First-principles data

We ran PBEsol ΔSCF on r²SCAN+rVV10 geometries on a surface Si atom (bonded to 2 O and C, and to O of the adsorbate; 1.8 Å below the adsorbate-free surface's top heavy atom) beside reacted tBuCOOH (turned into C6H13O2 (with CH3 from the slab, on Si)) on amorphous SiO$_2$ surface at a coverage of 4.1 Si-CH$_3$ groups per nm² (adsorption density 0.69 nm⁻²) (remark: its lab check passed, but had no case like this; one small patch, and a learned potential made the glass; other products may be lower) and found that its E$_B$(Si 2p3/2) (adsorbate-free surface E$_{vac}$ = 0, calibrated to one experimental line) is 106.84 eV and its Si 2p3/2 binding energy shift relative to the substrate peak is -0.99 eV.